HfCp(NMe2)3 adsorbed on Si0.5Ge0.5(100)-(2×1), with one H on each dimer atom (coverage 0.82 × 10¹⁴ cm⁻², molecular state) was studied in ωB97M-V//r2SCAN+rVV10 (remark: not checked against measurements; one random arrangement of the alloy), where its binding energy to the surface (negative if bound) equals -0.81 eV.
Within r2SCAN+rVV10//rev-vdW-DF2, H$_{2}$ adsorbed on the Si/Ti-terminated Ti$_{5}$Si$_{3}$(0001) surface (remark: the same calculation in rev-vdW-DF2 missed its lab check; run without spin, with rev-vdW-DF2's change with spin added; the program warned about an electronic state) is found to have a ΔE$_{ads}$ (negative for stable adsorption) of -0.42 eV.
atomic N adsorbed on bare NiSi(010), in the setting Pnma, whose b is the shortest axis (adsorbate surface density 0.89 × 10¹⁸ m⁻²) was studied in RPBE (remark: not checked against measurements; the thin slab distorts; the surface is metastable, as it has a lower form), where its binding energy to the surface (negative if bound) equals -5.46 eV and its adsorption energy per half N$_{2}$ molecule consumed, free N$_{2}$ as reference equals -0.40 eV.
Within RPA@PBEsol//r2SCAN+rVV10, HCl adsorbed on amine-functionalized monoclinic HfO$_{2}$(001) with bridging NH$_{2}$ and bridging OH at 3.8 and 3.8 per nm², respectively (coverage 0.95 × 10¹⁴ cm⁻², molecular state) (remark: not checked against measurements; the surface is metastable, as it has a lower form; at best metastable, as a reacted form is lower in r2SCAN+rVV10) is found to have a binding energy to the surface (negative if bound) of -0.17 eV.
Mo(NtBu)2(NMe2)2 adsorbed on dried amorphous SiO2, with strained, exposed Si and 1.4 free OH per nm² (coverage 0.34 × 10¹⁴ cm⁻², molecular state) was studied in RPBE-D3//r2SCAN+rVV10 (remark: the same calculation in r2SCAN+rVV10 missed its lab check; one small patch, and a learned potential made the glass; the surface is metastable, as it has a lower form), where its binding energy to the surface (negative if bound) equals -2.83 eV.
Within RPBE-D3//r2SCAN+rVV10, CO adsorbed on bare In0.5Ga0.5As(110) (coverage 0.69 per nm², intact) (remark: the same calculation in r2SCAN+rVV10 missed its lab check; the alloy is an ordered stand-in) is found to have a binding energy to the surface (negative if bound) of -0.28 eV.
ZnMe2 adsorbed on bare CoSi2(111), ending in a Si-Co-Si trilayer (coverage 0.91 × 10¹⁴ cm⁻², molecular state) was studied in rev-vdW-DF2 (remark: not checked against measurements; at best metastable, as a reacted form is lower in r2SCAN+rVV10), where its binding energy to the surface (negative if bound) equals -0.37 eV.
Ti(NMe2)4 adsorbed on AlN(0001), with NH2 on three in four of the top Al atoms and NH3 on the rest (coverage 1.00 × 10¹⁴ cm⁻², molecular state) was studied in RPBE-D3//r2SCAN+rVV10 (remark: not checked against measurements; the slab has an unscreened polarization field), where its binding energy to the surface (negative if bound) equals -0.73 eV.
Within HSE06-D3//r2SCAN+rVV10, HfCl4 adsorbed on Si(111), with one OH on each top Si atom (coverage 0.87 per nm², intact) (remark: not checked against measurements; an idealized termination) is found to have a binding energy to the surface (negative if bound) of -1.16 eV.
hexafluoroacetylacetone (enol) adsorbed on β-Si3N4(0001) with 6.0 NH2 and 6.0 NH per nm² (coverage 0.67 × 10¹⁴ cm⁻², molecular state) was studied in r2SCAN+rVV10 (remark: not checked against measurements; at best metastable, as a reacted form is lower in r2SCAN+rVV10), where its binding energy to the surface (negative if bound) equals -0.63 eV.
Si(OEt)4 adsorbed on amorphous Al2O3 with 7.2 OH per nm² (coverage 0.45 × 10¹⁴ cm⁻², molecular state) was studied in RPBE-D3//r2SCAN+rVV10 (remark: not checked against measurements; one small patch, and a learned potential made the glass; the surface is metastable, as it has a lower form), where its binding energy to the surface (negative if bound) equals -1.44 eV.
SiO/Ru(10$\bar{1}$1) was studied in rev-vdW-DF2 (remark: this method missed its lab check), where its ΔE$_{ads}$ (negative for stable adsorption) equals -3.49 eV and its formation energy referenced to gas-phase H$_{2}$O, SiH$_{4}$ and H$_{2}$ equals -2.18 eV.
Within rev-vdW-DF2//r2SCAN+rVV10, AlMe2Cl adsorbed on a free monolayer of WS2 (coverage 0.72 × 10¹⁴ cm⁻², molecular state) (remark: not checked against measurements; counts from the monomer, though the vapour can be largely dimers) is found to have a binding energy to the surface (negative if bound) of -0.53 eV.
Within rev-vdW-DF2, NH3 adsorbed on Al/Rh-terminated RhAl(110) (remark: this method missed its lab check) is found to have a ΔE$_{ads}$ (negative for stable adsorption) of -0.88 eV.
MoO$_{2}$Cl$_{2}$ adsorbed on Mo(110) already carrying 8.0 Cl adatoms per square nanometre (simulation cell of 1.12 nm² in the surface plane) was studied in RPBE//rev-vdW-DF2 (remark: the same calculation in rev-vdW-DF2 missed its lab check on clean surfaces; the layer rearranges into a higher form than its reference, and a lower one may exist), where its ΔE$_{ads}$ (negative for stable adsorption) equals 1.26 eV.
Within r2SCAN+rVV10, aniline adsorbed on amorphous Si2N2O with 1.7 NH2, 3.4 OH and 3.4 NH per nm² (coverage 0.85 × 10¹⁴ cm⁻², molecular state) (remark: not checked against measurements; one small patch, and a learned potential made the glass; the surface is metastable, as it has a lower form) is found to have a binding energy to the surface (negative if bound) of -0.83 eV.
Within r2SCAN+rVV10, NF$_{3}$ on O-terminated TiN(111), with a full O layer occupying the next N layer's sites (coverage 1.08 × 10¹⁴ cm⁻², molecular state) (remark: not checked against measurements; an idealized termination; at best metastable, as a reacted form is lower in r2SCAN+rVV10) is found to have a binding energy to the surface (negative if bound) of -0.21 eV.
tBuNH2 adsorbed on bare Co(0001) (coverage 1.19 × 10¹⁴ cm⁻², molecular state) was studied in vdW-DF2 (remark: the same calculation in r2SCAN+rVV10 missed its lab check), where its binding energy to the surface (negative if bound) equals -0.79 eV.
the iodine adatom on the Si-terminated (111) facet of C54-type TiSi$_{2}$ already carrying 17.6 adsorbed Si atoms per nm² (simulation cell of 1.36 nm² in the surface plane) was studied in RPBE//rev-vdW-DF2 (remark: the same calculation in rev-vdW-DF2 missed its lab check on clean surfaces; the surface itself rearranges; the layer rearranges into a lower form than its reference; the layer has a lower arrangement that the search missed; the search may have missed a lower arrangement of the layer), where its ΔE$_{ads}$ (negative for stable adsorption) equals -2.37 eV and its ΔΔE_ads vs. clean surface (positive = weaker binding) equals -0.40 eV.
Within r2SCAN+rVV10, adsorbed AlCl3 on a hydroxylated rutile SnO2(110) slab with 4.7 terminal OH and 4.7 bridging OH per square nanometre (adsorbed without dissociation, 0.78/nm²) (remark: not checked against measurements; depends on the slab's thickness; counts from the monomer, though the vapour can be largely dimers; a bond of the surface opens) is found to have a binding energy to the surface (negative if bound) of -2.27 eV.
pyridine adsorbed on bare bixbyite In2O3(111) (coverage 0.56 × 10¹⁴ cm⁻², molecular state) was studied in r2SCAN+rVV10 in VASP, where its binding energy to the surface (negative if bound) equals -1.41 eV.
Ru(EtCp)2 adsorbed on bare Ti(0001) (coverage 0.84 per nm², intact) was studied in r2SCAN+rVV10 (remark: this method missed its lab check; partly dissociated, with a bond stretched by over 18%; may include a change of the slab's magnetic state; the slab's magnetism is unchecked; the slab's magnetism is probably much exaggerated; at best metastable, as a reacted form is lower in r2SCAN+rVV10), where its binding energy to the surface (negative if bound) equals -3.88 eV.
Within r2SCAN+rVV10, HO2 adsorbed on bare Cu(111) (coverage 1.14 per nm², intact) (remark: this method missed its lab check; at best metastable, as a reacted form is lower in r2SCAN+rVV10) is found to have a binding energy to the surface (negative if bound) of -1.93 eV.
Within rev-vdW-DF2, Hacac adsorbed on Al/Co-terminated CoAl(110) (Hacac: acetylacetone (enol)) (remark: this method missed its lab check) is found to have a ΔE$_{ads}$ (negative for stable adsorption) of -1.55 eV and a formation energy referenced to gas-phase CH$_{4}$, H$_{2}$O and H$_{2}$ of 3.75 eV.
Within r2SCAN+rVV10, MoCl$_{5}$ on 4H-SiC(0001) terminated by one OH group per surface Si atom (coverage 1.02 × 10¹⁴ cm⁻², molecular state) (remark: not checked against measurements; the gap nearly closes, so it's sensitive to the cell and method; an idealized termination) is found to have a binding energy to the surface (negative if bound) of -0.50 eV.
Within ωB97M-V//r2SCAN+rVV10, AlCl3 adsorbate on (2×1)-reconstructed diamond(100) terminated by one H per surface dimer atom (adsorbed without dissociation, 0.99/nm²) (remark: not checked against measurements; counts from the monomer, though the vapour can be largely dimers) is found to have a binding energy to the surface (negative if bound) of -0.53 eV.
CH$_{3}$NCH$_{2}$/Ir(111) was studied in rev-vdW-DF2 (remark: this method missed its lab check), where its ΔE$_{ads}$ (negative for stable adsorption) equals -1.98 eV and its formation energy referenced to gas-phase CH$_{4}$, NH$_{3}$ and H$_{2}$ equals 1.13 eV.
Within r2SCAN+rVV10, Si(OEt)4 adsorbed on Ge(100)-(2×1), with one Cl on each dimer atom (coverage 0.78 × 10¹⁴ cm⁻², molecular state) (remark: not checked against measurements) is found to have a binding energy to the surface (negative if bound) of -0.59 eV.
PhSH adsorbed on hydroxylated anatase TiO2(001), with 4.7 terminal OH per nm² (coverage 0.78 × 10¹⁴ cm⁻², molecular state) was studied in r2SCAN+rVV10 (remark: not checked against measurements; the real surface's reconstruction is left out), where its binding energy to the surface (negative if bound) equals -0.82 eV.
CO adsorbed on Co/Si-terminated CoSi(100) precovered with 13.7 Si per nm² (1.17 nm² cell) was studied in RPBE//rev-vdW-DF2 (remark: the same calculation in rev-vdW-DF2 missed its lab check on clean surfaces; an adsorbed state may be short-lived), where its ΔE$_{ads}$ (negative for stable adsorption) equals -0.15 eV and its ΔΔE_ads vs. clean surface (positive = weaker binding) equals 1.57 eV.
TiCl$_{4}$ adsorbed on the hydroxylated (0001) surface of wurtzite ZnO with 5.6 bridging OH per nm² (coverage 0.92 × 10¹⁴ cm⁻², molecular state) was studied in ωB97M-V//r2SCAN+rVV10 (remark: not checked against measurements; the slab has an unscreened polarization field; a bond of the surface opens), where its binding energy to the surface (negative if bound) equals -3.88 eV.
ring fragment cyclo[CH$_{2}$CH$_{2}$CH$_{2}$CH$_{2}$CH$_{2}$CH$_{2}$] adsorbed on the Si-terminated Mo$_{3}$Si(110) facet was studied in RPBE//rev-vdW-DF2 (remark: the same calculation in rev-vdW-DF2 missed its lab check), where its ΔE$_{ads}$ (negative for stable adsorption) equals 0.28 eV and its formation energy (reference species: CH$_{4}$(g), H$_{2}$(g)) equals 5.00 eV.